Simulation summary

Crystal  Symmetry  Method  Refractive index at 589 nm (at 22° from a)  Refractive index at 589 nm (at 32° from c)  Refractive index at 589 nm (along b)
S4SnTe  No. 12  r2SCAN+rVV10 shifted to the HSE06 gap  3.71  4.08  5.15